Computed values

formula & symmetry & case & method & zero-phonon energy for electron capture at a centre of charge +2 [eV] & lattice relaxation energy for electron capture by the +2 charge state [eV] & average phonon energy ⟨ħω⟩ for electron trapping at a defect of charge +2 [meV] & Huang–Rhys factor S (lower bound, electron capture, q = +2) & classical electron capture barrier for charge state +2 [eV] & PL band maximum ħω_max for radiative capture of a CBM electron in charge state +2 [eV] \\
\hline
Cu2MgSiSe3S & Cm & Se vacancy, site 2a at 0.64 0 0.23 & r2SCAN with HSE06 band edges & 1.48 & 0.56 & 24 & 23.0 & 0.38 & 0.92 \\